[rev-vdW-DF2] Mn2P2S3Te3 in Cm: density of states within about 0.2 eV of the Fermi level = 0.343 states/eV per atom, spin polarisation near the Fermi level = 45.92 %, largest spin moment on one atom = 4.008 μB
[PBEsol] rutile HfO2 in P42/mnm, (001) surface, 8.0 Å film: mean distance to the nearest neighbour = 1.993 Å, distance between the film's outermost nuclei = 6.372 Å, shortest distance between two atoms = 1.938 Å